Computed values

LDA gives Ta2WTi intermetallic [Fm-3m] a cell volume per atom of 16.3 A^3/atom. PBEsol predicts that BaGa3Mg intermetallic [I4mm] has a cell volume per atom of 23.4 A^3/atom. PBEsol gives RbCsCaH4 (rubidium cesium calcium hydride) [I4mm] a bulk modulus of 18 GPa. r2SCAN predicts that ZnS (zinc(II) sulfide) [P3m1] (+0.8% equibiaxial strain in (0001)) has a unit cell dimension a of 3.839 angstrom, a unit-cell edge length c of 24.82 angstrom, a ρ_calc of 4.087 g cm⁻³, a mean nearest-neighbour (NN) spacing of 2.338 angstrom, a distance from sulfur to the closest atom in its first coordination shell of 2.336 angstrom and a maximum first-shell bond length around sulfur of 2.345 angstrom. As measured, unstrained ZnS (hexagonal, P63mc) has a density of 4.087 g/cm³ (298 K).